| Compound | Space group | Method | Result |
|---|---|---|---|
| IrPSe | P2₁3 | r2SCAN with spin-orbit coupling | spin splitting at the top of the valence band with the r2SCAN meta-GGA 40 meV; spin splitting at the bottom of the conduction band with the r2SCAN meta-GGA 1 meV; CBM Rashba splitting parameter calculated with r²SCAN 0.06 eV Å; r²SCAN single-axis weight of the spin polarisation at the bottom of the conduction band 33 %; overall weight of one spin axis in the CB-edge spin texture with the r2SCAN meta-GGA 33 % |
| Cs5AuSn4 | I-4 | r2SCAN with spin-orbit coupling | spin splitting at the top of the valence band with the r2SCAN meta-GGA 6 meV; spin splitting at the bottom of the conduction band with the r2SCAN meta-GGA 40 meV; valley splitting energy at the top of the valence band with the r2SCAN meta-GGA 6 meV |
| AuSbTe | C2/c | r2SCAN with spin-orbit coupling | spin splitting at the top of the valence band with the r2SCAN meta-GGA 0.000 meV; r2SCAN Rashba coefficient αR at the valence band maximum 0.00 eV Å; spin splitting at the bottom of the conduction band with the r2SCAN meta-GGA 0.000 meV; CBM Rashba splitting parameter calculated with r²SCAN 0.00 eV Å; valley splitting energy at the top of the valence band with the r2SCAN meta-GGA 0.000 meV |
| Cs2K4TlP3 | P1 | r2SCAN with spin-orbit coupling | spin splitting at the top of the valence band with the r2SCAN meta-GGA 10 meV; spin splitting at the bottom of the conduction band with the r2SCAN meta-GGA 1 meV; CBM Rashba splitting parameter calculated with r²SCAN 0.15 eV Å; r²SCAN single-axis weight of the spin polarisation at the bottom of the conduction band 57 %; overall weight of one spin axis in the CB-edge spin texture with the r2SCAN meta-GGA 57 % |
| Li₄BiS₂Br₃ | P3m1 | r2SCAN with spin-orbit coupling | spin splitting at the top of the valence band with the r2SCAN meta-GGA 6 meV; spin splitting at the bottom of the conduction band with the r2SCAN meta-GGA 53 meV; CBM Rashba splitting parameter calculated with r²SCAN 0.83 eV Å; r²SCAN single-axis weight of the spin polarisation at the bottom of the conduction band 50 %; overall weight of one spin axis in the CB-edge spin texture with the r2SCAN meta-GGA 50 % |
| Sr2Cd3I10 | R-3m | r2SCAN with spin-orbit coupling | spin splitting at the top of the valence band with the r2SCAN meta-GGA 0.000 meV; r2SCAN Rashba coefficient αR at the valence band maximum 0.00 eV Å; spin splitting at the bottom of the conduction band with the r2SCAN meta-GGA 0.000 meV; CBM Rashba splitting parameter calculated with r²SCAN 0.00 eV Å; valley splitting energy at the top of the valence band with the r2SCAN meta-GGA 0.000 meV |
| AgAuS | Pnma | r2SCAN with spin-orbit coupling | spin splitting at the top of the valence band with the r2SCAN meta-GGA 0.000 meV; r2SCAN Rashba coefficient αR at the valence band maximum 0.00 eV Å; spin splitting at the bottom of the conduction band with the r2SCAN meta-GGA 0.000 meV; CBM Rashba splitting parameter calculated with r²SCAN 0.00 eV Å; valley splitting energy at the top of the valence band with the r2SCAN meta-GGA 0.000 meV |
| Na2Sn3Br8 | C2/m | r2SCAN with spin-orbit coupling | spin splitting at the top of the valence band with the r2SCAN meta-GGA 0.000 meV; r2SCAN Rashba coefficient αR at the valence band maximum 0.00 eV Å; energy of the split-off conduction band above the conduction band edge with the r²SCAN meta-GGA 0.477 eV; spin splitting at the bottom of the conduction band with the r2SCAN meta-GGA 0.000 meV; CBM Rashba splitting parameter calculated with r²SCAN 0.00 eV Å |
| bismuth oxide iodate | P2₁ | r2SCAN with spin-orbit coupling | spin splitting at the top of the valence band with the r2SCAN meta-GGA 0.000 meV; spin splitting at the bottom of the conduction band with the r2SCAN meta-GGA 93 meV; CBM Rashba splitting parameter calculated with r²SCAN 0.47 eV Å; r²SCAN single-axis weight of the spin polarisation at the bottom of the conduction band 75 %; overall weight of one spin axis in the CB-edge spin texture with the r2SCAN meta-GGA 69 % |
| PbPtBr₆ | P4₂/m | r2SCAN with spin-orbit coupling | spin splitting at the top of the valence band with the r2SCAN meta-GGA 0.000 meV; r2SCAN Rashba coefficient αR at the valence band maximum 0.00 eV Å; spin splitting at the bottom of the conduction band with the r2SCAN meta-GGA 0.000 meV; CBM Rashba splitting parameter calculated with r²SCAN 0.00 eV Å; valley splitting energy at the top of the valence band with the r2SCAN meta-GGA 0.000 meV |
| Sr2CaUO6 | P21/c | r2SCAN with spin-orbit coupling | spin splitting at the top of the valence band with the r2SCAN meta-GGA 0.000 meV; r2SCAN Rashba coefficient αR at the valence band maximum 0.00 eV Å; spin splitting at the bottom of the conduction band with the r2SCAN meta-GGA 0.000 meV; CBM Rashba splitting parameter calculated with r²SCAN 0.00 eV Å; valley splitting energy at the top of the valence band with the r2SCAN meta-GGA 0.000 meV |
| OsSbSe | P2₁/c | r2SCAN with spin-orbit coupling | spin splitting at the top of the valence band with the r2SCAN meta-GGA 0.000 meV; r2SCAN Rashba coefficient αR at the valence band maximum 0.00 eV Å; spin splitting at the bottom of the conduction band with the r2SCAN meta-GGA 0.000 meV; CBM Rashba splitting parameter calculated with r²SCAN 0.00 eV Å; valley splitting energy at the top of the valence band with the r2SCAN meta-GGA 0.000 meV |
| HfAuAl | F-43m | r2SCAN with spin-orbit coupling | spin splitting at the top of the valence band with the r2SCAN meta-GGA 92 meV; spin splitting at the bottom of the conduction band with the r2SCAN meta-GGA 8 meV; CBM Rashba splitting parameter calculated with r²SCAN 0.31 eV Å; r²SCAN single-axis weight of the spin polarisation at the bottom of the conduction band 50 %; overall weight of one spin axis in the CB-edge spin texture with the r2SCAN meta-GGA 33 % |
| Cs₃Sc₂Sb₃ | C2/m | r2SCAN with spin-orbit coupling | spin splitting at the top of the valence band with the r2SCAN meta-GGA 0.000 meV; r2SCAN Rashba coefficient αR at the valence band maximum 0.00 eV Å; spin splitting at the bottom of the conduction band with the r2SCAN meta-GGA 0.000 meV; CBM Rashba splitting parameter calculated with r²SCAN 0.00 eV Å; valley splitting energy at the top of the valence band with the r2SCAN meta-GGA 0.000 meV |
| PbLu₂F₈ | C2/m | r2SCAN with spin-orbit coupling | spin splitting at the top of the valence band with the r2SCAN meta-GGA 0.000 meV; r2SCAN Rashba coefficient αR at the valence band maximum 0.00 eV Å; spin splitting at the bottom of the conduction band with the r2SCAN meta-GGA 0.000 meV; CBM Rashba splitting parameter calculated with r²SCAN 0.00 eV Å; valley splitting energy at the top of the valence band with the r2SCAN meta-GGA 0.000 meV |
| Cs₂HgSn | Cmcm | r2SCAN with spin-orbit coupling | spin splitting at the top of the valence band with the r2SCAN meta-GGA 0.000 meV; r2SCAN Rashba coefficient αR at the valence band maximum 0.00 eV Å; spin splitting at the bottom of the conduction band with the r2SCAN meta-GGA 0.000 meV; CBM Rashba splitting parameter calculated with r²SCAN 0.00 eV Å; valley splitting energy at the top of the valence band with the r2SCAN meta-GGA 0.000 meV |
| CsCdSbTe₂S | Cmc2₁ | r2SCAN with spin-orbit coupling | spin splitting at the top of the valence band with the r2SCAN meta-GGA 34 meV; spin splitting at the bottom of the conduction band with the r2SCAN meta-GGA 7 meV; CBM Rashba splitting parameter calculated with r²SCAN 0.16 eV Å; r²SCAN single-axis weight of the spin polarisation at the bottom of the conduction band 97 %; overall weight of one spin axis in the CB-edge spin texture with the r2SCAN meta-GGA 96 % |
| Rb₃LaI₆ | R3 | r2SCAN with spin-orbit coupling | spin splitting at the top of the valence band with the r2SCAN meta-GGA 0.000 meV; r2SCAN Rashba coefficient αR at the valence band maximum 0.01 eV Å; spin splitting at the bottom of the conduction band with the r2SCAN meta-GGA 2 meV; CBM Rashba splitting parameter calculated with r²SCAN 0.01 eV Å; valley splitting energy at the top of the valence band with the r2SCAN meta-GGA 0.000 meV |
| AgPa(BO₃)₂ | R-3 | r2SCAN with spin-orbit coupling | spin splitting at the top of the valence band with the r2SCAN meta-GGA 0.000 meV; r2SCAN Rashba coefficient αR at the valence band maximum 0.00 eV Å; spin splitting at the bottom of the conduction band with the r2SCAN meta-GGA 0.000 meV; CBM Rashba splitting parameter calculated with r²SCAN 0.00 eV Å; valley splitting energy at the top of the valence band with the r2SCAN meta-GGA 0.000 meV |
| KInPo₂ | I4/mcm | r2SCAN with spin-orbit coupling | spin splitting at the top of the valence band with the r2SCAN meta-GGA 0.000 meV; r2SCAN Rashba coefficient αR at the valence band maximum 0.00 eV Å; spin splitting at the bottom of the conduction band with the r2SCAN meta-GGA 0.000 meV; CBM Rashba splitting parameter calculated with r²SCAN 0.00 eV Å; valley splitting energy at the top of the valence band with the r2SCAN meta-GGA 0.000 meV |
| Rb₂AgIrBr₆ | Fm-3m | r2SCAN with spin-orbit coupling | spin splitting at the top of the valence band with the r2SCAN meta-GGA 0.000 meV; r2SCAN Rashba coefficient αR at the valence band maximum 0.00 eV Å; spin splitting at the bottom of the conduction band with the r2SCAN meta-GGA 0.000 meV; CBM Rashba splitting parameter calculated with r²SCAN 0.00 eV Å; valley splitting energy at the top of the valence band with the r2SCAN meta-GGA 0.000 meV |
| Ag2BiSbSe4 | Imma | r2SCAN with spin-orbit coupling | spin splitting at the top of the valence band with the r2SCAN meta-GGA 0.000 meV; r2SCAN Rashba coefficient αR at the valence band maximum 0.00 eV Å; spin splitting at the bottom of the conduction band with the r2SCAN meta-GGA 0.000 meV; CBM Rashba splitting parameter calculated with r²SCAN 0.00 eV Å; valley splitting energy at the top of the valence band with the r2SCAN meta-GGA 0.000 meV |